formula & space group & system & method & remark & result \\
\hline
K2GeCl6 & No. 87 & +1.5% shear strain between [100] and [001] & evGW@r2SCAN & - & computed E_gap 5.7 eV \\
HfRu2B2 & I4/mmm & at 4 GPa & GGA-PBEsol & - & average volume per atom 12 Å³ per atom \\
Mg3CdZn2S6 & P3m1 & - & TM & doubtful: it includes the strain energy of another functional's geometry & formation energy -1.1 eV/atom \\
Mg2GeO4 & No. 74 & - & HLE16 & - & electron effective mass 0.45 m_e \\
BaNi2As2 & No. 139 & on the lattice of BaRu2As2 & rSCAN & - & electronic DOS in a window of about ±0.2 eV centered on the Fermi energy 0.726 states/eV per atom \\
Ta8CuRuRh2 & I4/mmm & - & SOGGA11 & - & computed E_gap 0.0 eV \\
RbNa2SbO4 & No. 121 & +1% biaxial strain in the (001) plane & GGA-PBEsol & without LO-TO splitting & highest-frequency Γ mode without LO–TO splitting 703 1/cm \\
ZrRhAl2 & No. 63 & - & MS2 & - & electronic DOS in a window of about ±0.2 eV centered on the Fermi energy 0.583 states/eV per atom \\